Computed values

compound	system	method	remark	d$_{TS}$(C-Si), breaking bond [Å]	abs(ν$_{imag}$) at the TS, rigid slab [cm-1]	net QTAIM charge on the adsorbate in the transition state [e]	change in forward activation energy on including zero-point energy [eV]
SiH$_{3}$CH$_{3}$* → CH$_{3}$* + SiH$_{3}$* step on Si-terminated tetragonal-phase MoSi$_{2}$(112) at a (CH$_{3}$)$_{3}$CN pre-coverage of 2.4 nm⁻²	lateral cell area: 1.65 nm²	rev-vdW-DF2	a structure isn't fully relaxed; the barrier may be too low, as DFT didn't follow the whole path	2.59	379	-0.35	-0.09
reaction Si(CH3)(N(CH3)2)* → SiN(CH3)2* + CH3* on W(110)	-	rev-vdW-DF2	-	2.49	208	-0.57	-0.06